Simulation summary

At the HSE06 level, Cs₂O₄U(100) (space group No. 139) (4.4 Å thick film) shows a surface energy of 0.41 J/m2.
At the N12 level, a (11-20) film of TaCo2NiSi5 (about 8 Å thick (on the ordered crystal's own axes)) shows a calculated band gap of 0.00 eV.
At the r²SCAN+rVV10 level, Bi₁₁Ge₃SeTe₂₁ (space group No. 157) shows a lattice constant a of 7.548 Å and a lattice constant c of 24.11 Å.
At the BLYP level, Co₂CsS₂(101) (space group No. 139) (3.6 Å thick film) shows a density of states within about 0.2 eV of the Fermi level of 0.756 states/eV per atom, a spin polarisation near the Fermi level of -45.20 % and a largest spin moment on one atom of 1.117 μB.
According to HISS, AgCu₂Sb₂Sr(10-10) (space group No. 164) (11.4 Å thick film) has a calculated band gap of 0.00 eV.
At the BEEF-vdW level, ordered BaRuAs₀.₂₅P₀.₇₅ (space group No. 107) (remark: doubtful: it includes the strain energy of another functional's geometry) shows an energy of mixing from BaRuP and BaRuAs in the P4/nmm structure of 2.511 meV/atom.
According to PBEsol, Bi substituting for S (site 1 of 6) in MgCd2S3 (space group P3m1) (1 in 18) has a substitution energy of 3.89 eV.
According to PET-OMat-S+D3(BJ) (machine-learned potential), a two-dimensional crystal of ordered In₀.₂₅Ga₀.₇₅Se₀.₇₅S₀.₂₅ (space group No. 6) (1L) has an energy of formation of -0.50 eV/atom.